DFT results

Pb2TiNbO6 (space group #123), +2% biaxial strain in (001), no Poisson relaxation by CHGNet 0.3.0 (machine-learned potential) -> lowest ω_opt(Γ) (< 0 if imaginary) -180.1 1/cm
CuAlCl4 (space group #82) by r²SCAN -> lowest ω_opt(Γ) (< 0 if imaginary) 59.39 1/cm